Calculated properties

BeZn2SSe2 [Imm2, #44] / DFT (LDA) / directionally averaged hole effective mass (harmonic mean): 0.317 m_0
Cu2ScInW4O16 [C2, #5] / DFT (r2SCAN) / directionally averaged hole effective mass (harmonic mean): 2.563 m_0 / frequency of the highest optical mode at Γ in the computed cell: 870.2 1/cm / ΔE_mix vs. C2/c CuInW2O8 and C2/c CuScW2O8: 0.364 meV/atom
AlIn3GeO8 [Cm, #8] / DFT (PBEsol) / directionally averaged hole effective mass (harmonic mean): 1.749 m_0 / modulus of rigidity (Hill average): 49.48 GPa / E_Hill: 129.7 GPa / Poisson's ratio (Hill): 0.310 / longitudinal sound speed in the polycrystalline material: 5.487 km s⁻¹
Zn6TeS4Se [Cm, #8] / GLLB-SC / directionally averaged hole effective mass (harmonic mean): 0.445 m_0
LaClBrI [R3m, #160] / LAK / directionally averaged hole effective mass (harmonic mean): 0.892 m_0
Mg2CdZn2Se5 [R3m, #160] / DFT (PBEsol) / directionally averaged hole effective mass (harmonic mean): 0.393 m_0 / modulus of rigidity (Hill average): 18.15 GPa / E_Hill: 48.94 GPa / stiffness matrix element C11: 79.75 GPa / stiffness matrix element C12: 42.75 GPa
Li5CuO4 [C2/m, #12] / mBJ (remark: doubtful) / directionally averaged hole effective mass (harmonic mean): 3.079 m_0
Ca4PCl5 [C2/m, #12] / DFT (LDA) (remark: doubtful) / directionally averaged hole effective mass (harmonic mean): 0.698 m_0
Mg2Zn3O5 [I-4m2] / DFT (r2SCAN) / directionally averaged hole effective mass (harmonic mean): 1.066 m_0
Na2ZrO3 [Cmmm] / DFT (LDA) (remark: doubtful) / directionally averaged hole effective mass (harmonic mean): 1.273 m_0
Cs2PoBr5Cl [I4mm, #107] / DFT (PBEsol) (remark: doubtful) / directionally averaged hole effective mass (harmonic mean): 1.595 m_0
K3Sc2AlSb3H3 [R3, #146] / MS1 (remark: doubtful) / directionally averaged hole effective mass (harmonic mean): 3.432 m_0
SrZnO2 [P3_121, #152] / vdW-DF-cx / directionally averaged hole effective mass (harmonic mean): 2.907 m_0
Na2ZnSiS4 [I-4, #82] / DFT (r2SCAN) (remark: doubtful) / directionally averaged hole effective mass (harmonic mean): 1.774 m_0
MgZn5TeSSe4 [Cm, #8] / r2SCAN+D3(BJ) / directionally averaged hole effective mass (harmonic mean): 0.480 m_0
Mg2LaTaO6 [R-3] / r2SCAN+rVV10 (remark: doubtful) / directionally averaged hole effective mass (harmonic mean): 2.679 m_0
Tl2NiBr5 [I4mm, #107] / hybrid DFT (HSE06) (remark: doubtful) / directionally averaged hole effective mass (harmonic mean): 0.651 m_0
CaAlBiO [P63mc] / DFT (r2SCAN) / directionally averaged hole effective mass (harmonic mean): 0.213 m_0
BeCd3SeTe3 [Cm] / DFT (LDA) / directionally averaged hole effective mass (harmonic mean): 0.203 m_0
AgAuCaGeTe4 [I-4] / DFT (r2SCAN) / directionally averaged hole effective mass (harmonic mean): 0.284 m_0
GaBiS3 [P2_1/m, #11] / DFT (r2SCAN) / directionally averaged hole effective mass (harmonic mean): 0.935 m_0 / frequency of the highest optical mode at Γ in the computed cell: 343.7 1/cm
Sr2CuO2Cl [R-3m, #166] / DFT (PBEsol) (remark: doubtful) / directionally averaged hole effective mass (harmonic mean): 8.017 m_0
Tl2PdCl3Br [Amm2, #38] / TASK / directionally averaged hole effective mass (harmonic mean): 0.729 m_0
K4InBr5 [I4/m, #87] / DFT (r2SCAN) / directionally averaged hole effective mass (harmonic mean): 0.782 m_0